Calculated properties

We ran PBEsol on Va_Sc⁰ (next to 1 As and 5 Te) in Sc3AsTe3 (space group P21/m) (28-atom cell) and found that its density of states N(E) averaged over approximately EF ± 0.4 eV is 0.368 states/eV per atom. When BeHgZnTe3(0 1 0) surface (space group Imm2) (4.3 Å film) is calculated with sX-LDA, the ionization potential is 5.55 eV.